UPd2Si2 (Fmmm), Cd substituting for Pd, 1 in 12 / LDA / density of states within about 0.4 eV of the Fermi level: 1.525 states/eV per atom / net spin moment of the cell: 0.000 μB / largest spin moment on one atom: 1.877 μB
Ba$_{3}$AlSn$_{2}$O$_{9}$ (P$\bar{3}$m1), neutral H interstitial defect, 30 atoms/cell / r²SCAN / density of states within about 0.4 eV of the Fermi level: 0.422 states/eV per atom
RuCu$_{3}$Zn$_{4}$ (P4/mmm), neutral Zn monovacancy, 32 atoms/cell / HSE06 / density of states within about 0.4 eV of the Fermi level: 0.261 states/eV per atom
WMoS$_{2}$Te$_{2}$ (P2$_{1}$/m) / rVV10 / density of states within about 0.4 eV of the Fermi level: 0.344 states/eV per atom
Ti$_{5}$MnIr$_{6}$ (P2/m), substitutional Hf on the Ti site (next to 8 Ir and 4 Ti), 1/10 substitution / HSEsol (remark: not the ground state) / density of states within about 0.4 eV of the Fermi level: 0.322 states/eV per atom / spin polarisation near the Fermi level: -1.55 % / net spin moment of the cell: 9.916 μB / largest spin moment on one atom: 4.265 μB
ZrTi$_{2}$TaN$_{4}$ (P2/m) / PBEsol / density of states within about 0.4 eV of the Fermi level: 0.397 states/eV per atom
Hf$_{2}$CSi (P6$_{3}$/mmc) / optB88-vdW / density of states within about 0.4 eV of the Fermi level: 0.342 states/eV per atom
LaNi$_{2}$Al$_{3}$ (P6/mmm) / r2SCAN+rVV10 / density of states within about 0.4 eV of the Fermi level: 0.621 states/eV per atom